Ca2FeGe3Pt4 in P-4m2 by DFT-r2SCAN -> magnetisation μ_0M 0.18 T, spin polarization of the density of states at the Fermi level -8 %
Ba2CsPaS5 in Immm by r2SCAN+rVV10 -> energy above hull (E_hull) 1 meV/atom, cohesive energy E_c 5.17 eV per atom, ρ 4.49 g/cm^3, ΔH_f (incl. SOC) -2.129 eV per atom